Calculations on Au2Cu3NiGa2 (Amm2) with PBEsol yield a ΘD (elastic) of 239.9 K.